First-principles data

Compound, Space group, Theory, Energy of mixing from Na4ZnAs2 and Na4ZnP2 in the R-3m structure [meV/atom]
Na4ZnAsP, R3m, PBEsol+U, 1.360